Computed values

According to DFT-r2SCAN, AuIn3Sr3 in C2/m has a nearest neighbours (Au–In) of 2.85 Å, a nearest neighbours (In–In) of 3.08 Å, a nearest neighbours (Sr–Au) of 3.27 Å and a nearest neighbours (Sr–In) of 3.45 Å.
According to DFT-r2SCAN, Ca3CuZn8 in R3m has a nearest neighbours (Zn–Zn) of 2.61 Å, a nearest neighbours (Cu–Zn) of 2.81 Å and a nearest neighbours (Ca–Zn) of 3.02 Å.
At the DFT-r2SCAN level, AlGa5Ru6 in Cmmm shows a nearest neighbours (Ru–Ga) of 2.58 Å and a nearest neighbours (Ru–Al) of 2.60 Å.
According to DFT-r2SCAN, Ba3Pt3Sn in Cmcm has a nearest neighbours (Pt–Pt) of 2.73 Å, a nearest neighbours (Pt–Sn) of 2.76 Å and a nearest neighbours (Ba–Pt) of 3.12 Å.